Compound	Symmetry	Case	Functional	Result
Cs2Cd3GeAs4	No. 21	-	r2SCAN+rVV10	calculated density 5.65 g/cm^3; energy above the convex hull of competing phases 39 meV atom⁻¹; cohesive energy per atom 2.58 eV/atom
MnIn3P3Se	R3m	-	r2SCAN	largest atomic magnetic moment 4.18 Bohr magnetons; spontaneous magnetization 0.00 T; min(E_non-FM) − E_FM -54 meV per magnetic atom
CsTlHgF6	Pmmm	no spin	r2SCAN+rVV10	elastic shear modulus 11.7 GPa; modulus of elasticity in tension 30.9 GPa
CaGdTi3N5	No. 160	-	r2SCAN	volume per atom 11.2 Å3/atom
Bi2PtI2	No. 87	-	r2SCAN+rVV10	net magnetization 0.00 Bohr magnetons per atom
K2LiVP2	No. 72	-	r2SCAN+rVV10	volume per atom 22.5 Å3/atom
GaAl2P3	No. 156	-	r2SCANh	E_f -0.69 eV/atom
LuSeF	No. 129	-	r2SCAN	electronic contribution to the dielectric constant from r2SCAN 6.23